Task: estimate the SevenNet-l3i5 (machine-learned potential) result for ScAgCuCd (F-43m, No. 216).
Answer: ΔEf -0.20 eV/atom

Task: estimate the DFT-r2SCAN result for Mg4VPAs6 (Cm, No. 8).
Answer: ΔEf -0.35 eV/atom

Q: What does PET-OMat-S (machine-learned potential) give for MoRuSi (I4mm, No. 107)?
A: The ΔEf is -0.38 eV/atom.

Task: estimate the MS-PBEl result for Os6AlSi (P4/mmm).
Answer: ΔEf 0.33 eV/atom

Task: estimate the DFT-r2SCAN result for CsK3Zn2Se4 (Cm, No. 8).
Answer: ΔEf -1.22 eV/atom

Q: What does DFT-PBEsol give for Cs3K2LiSb2 (R-3m, No. 166)?
A: The ΔEf is -0.46 eV/atom.

Task: estimate the DFT-HSE06 result for BaMgO2 (P4/nmm, No. 129).
Answer: ΔEf -2.69 eV/atom

Task: estimate the WC result for TaW2ReP4 (C2) (remark: doubtful: it includes the strain energy of another functional's geometry).
Answer: ΔEf -0.55 eV/atom

Task: estimate the optB86b-vdW result for Ti2As (P4/nmm, No. 129).
Answer: ΔEf -0.86 eV/atom

Task: estimate the DFT-r2SCAN result for WRh4 (I4/mmm, No. 139).
Answer: ΔEf -0.08 eV/atom

Q: What does PET-OMAD-S+D3(BJ) (machine-learned potential) give for Cs2SiP2 (Ibam, No. 72)?
A: The ΔEf is -0.57 eV/atom.

Task: estimate the DFT-PBEsol result for CsNa2P (R3m, No. 160).
Answer: ΔEf -0.26 eV/atom